Simulation summary

According to PET-OMAD-S (machine-learned potential), InAl2 (I4/mmm) has an arithmetic mean of the Voigt and Reuss shear moduli of 10.87 GPa, a Young's modulus (Voigt–Reuss–Hill average) of 30.65 GPa, a single-crystal elastic constant C11 of 87.33 GPa, a single-crystal elastic constant C12 of 42.65 GPa, a single-crystal elastic constant C13 of 47.50 GPa and a single-crystal elastic constant C33 of 65.72 GPa.
According to PBEsol, Mg4ZrSnO8 (P2/m) has an arithmetic mean of the Voigt and Reuss shear moduli of 80.87 GPa, a Young's modulus (Voigt–Reuss–Hill average) of 203.7 GPa, a ν (Hill average) of 0.259, a longitudinal wave velocity of the polycrystalline aggregate of 7.375 km s⁻¹ and a speed of sound (shear waves, polycrystal) of 4.204 km s⁻¹.
At the PBE level, ordered Sn0.5GeSi1.5N4 (Pm) shows an arithmetic mean of the Voigt and Reuss shear moduli of 79.52 GPa, a Young's modulus (Voigt–Reuss–Hill average) of 204.6 GPa, a ν (Hill average) of 0.286, a theoretical Vickers hardness (H_v, empirical model) of 12.01 GPa and a longitudinal wave velocity of the polycrystalline aggregate of 7.710 km s⁻¹.
At the PBEsol level, NbZn2 (Fd-3m) shows an arithmetic mean of the Voigt and Reuss shear moduli of 96.12 GPa, a Young's modulus (Voigt–Reuss–Hill average) of 240.3 GPa, a single-crystal elastic constant C11 of 296.1 GPa, a single-crystal elastic constant C12 of 92.40 GPa, a single-crystal elastic constant C44 of 92.48 GPa and a ν (Hill average) of 0.250.
According to PBEsol, In3PAs2 (P3m1) (remark: doubtful) has an arithmetic mean of the Voigt and Reuss shear moduli of 26.15 GPa, a Young's modulus (Voigt–Reuss–Hill average) of 68.34 GPa, a single-crystal elastic constant C11 of 98.01 GPa, a single-crystal elastic constant C12 of 44.87 GPa, a single-crystal elastic constant C13 of 33.51 GPa and a single-crystal elastic constant C33 of 110.7 GPa.
According to r2SCAN+rVV10, wurtzite InP (P63mc) has an arithmetic mean of the Voigt and Reuss shear moduli of 33.74 GPa, a Young's modulus (Voigt–Reuss–Hill average) of 87.30 GPa, a single-crystal elastic constant C11 of 119.5 GPa, a single-crystal elastic constant C12 of 52.09 GPa and a single-crystal elastic constant C13 of 38.24 GPa. When InP (F-43m) is measured, the shear modulus is 34 GPa and the Young's modulus is 89 GPa.
At the PET-MAD-S 1.6 (machine-learned potential) level, HgSnBi2 (R3m) shows an arithmetic mean of the Voigt and Reuss shear moduli of 8.64 GPa, a Young's modulus (Voigt–Reuss–Hill average) of 24.07 GPa, a single-crystal elastic constant C11 of 58.91 GPa, a single-crystal elastic constant C12 of 38.35 GPa, a single-crystal elastic constant C13 of 23.90 GPa and a single-crystal elastic constant C33 of 50.37 GPa.
According to PET-OMAD-S (machine-learned potential), GaBSb2 (P-4m2) has an arithmetic mean of the Voigt and Reuss shear moduli of 38.18 GPa, a Young's modulus (Voigt–Reuss–Hill average) of 96.76 GPa, a single-crystal elastic constant C11 of 125.1 GPa, a single-crystal elastic constant C12 of 28.59 GPa, a single-crystal elastic constant C13 of 50.78 GPa and a single-crystal elastic constant C33 of 113.1 GPa.
At the GFN1-xTB (tight binding) level, ordered AlP0.875As0.125 (Pmm2) shows an arithmetic mean of the Voigt and Reuss shear moduli of 35.98 GPa and a Young's modulus (Voigt–Reuss–Hill average) of 91.91 GPa.
At the SevenNet-0 (machine-learned potential) level, Nb2Se5 (Pmmn) shows an arithmetic mean of the Voigt and Reuss shear moduli of 14.70 GPa, a Young's modulus (Voigt–Reuss–Hill average) of 40.51 GPa, a ν (Hill average) of 0.378, a longitudinal wave velocity of the polycrystalline aggregate of 4.063 km s⁻¹, a speed of sound (shear waves, polycrystal) of 1.800 km s⁻¹ and a Debye temperature from elastic constants of 193.9 K.
At the MACE-MPA-0 (machine-learned potential) level, Ti3Co3GeSi2 (P-62m) shows an arithmetic mean of the Voigt and Reuss shear moduli of 76.19 GPa, a Young's modulus (Voigt–Reuss–Hill average) of 200.6 GPa, a single-crystal elastic constant C11 of 265.3 GPa, a single-crystal elastic constant C12 of 119.5 GPa, a single-crystal elastic constant C13 of 158.1 GPa and a single-crystal elastic constant C33 of 234.2 GPa.
At the PET-MAD-S 1.6 (machine-learned potential) level, LiBiF6 (R-3) shows an arithmetic mean of the Voigt and Reuss shear moduli of 21.24 GPa, a Young's modulus (Voigt–Reuss–Hill average) of 47.49 GPa, a single-crystal elastic constant C11 of 45.75 GPa, a single-crystal elastic constant C12 of -3.62 GPa, a single-crystal elastic constant C13 of 12.77 GPa and a single-crystal elastic constant C33 of 59.35 GPa.